{"compound": "rhombohedral lanthanum aluminium oxide", "system": "nearest-neighbor Si_Al–H_i pair, charge 0, atom: Al with 1 H at 1.82 Å and 6 O at 1.86 to 2.34 Å, 1.8 Å from the defect", "method": "r²SCAN ΔSCF", "remark": "such values missed their lab check, which had only other elements", "Al 2p core-level shift relative to the perfect crystal [eV]": 0.13, "initial-state Al 2p binding-energy shift with respect to the pristine crystal [eV]": 0.25, "final-state contribution to the Al 2p core-level shift relative to the perfect crystal [eV]": -0.12}
{"compound": "wurtzite aluminium nitride", "space_group": "P6_3mc", "system": "nearest-neighbor Ca_Al–O_N pair, charge 0, atom: Al with 3 N at 1.85 to 1.89 Å and 1 O at 1.88 Å, 1.9 Å from the defect", "method": "HSE06 ΔSCF on r²SCAN geometries", "remark": "such values missed their lab check, which had only other elements", "Al 2p core-level shift relative to the perfect crystal [eV]": 0.67}